PBEsol ΔSCF on r2SCAN+rVV10 geometries gives a surface Al atom (bonded to 5 O; 1.5 Å below the adsorbate-free surface's top heavy atom) beside intact adsorbed dicobalt hexacarbonyl tert-butylacetylene on bare α-Al2O3(0001) (coverage 0.73 per nm²) (remark: its lab check passed, but had no case like this; a bond of the surface opens) a XPS chemical shift of Al 2p3/2 from the substrate component of 0.09 eV.
r2SCAN ΔSCF on r2SCAN+rVV10 geometries gives an Al atom (bonded to 3 C, and to N of the surface) of intact adsorbed AlMe3 on AlN(10-10) with one NH2 on each surface Al atom and one H on each surface N atom (θ = 1.08 nm⁻²) (remark: its lab check passed, but had no case like this) a XPS chemical shift of Al 2p3/2 from the substrate component of -1.19 eV, an Al 2p3/2 core-level shift excluding final-state screening, relative to the same line of the substrate of -1.67 eV and a final-state component of the Al 2p3/2 CLS (referenced to the substrate line) of 0.48 eV.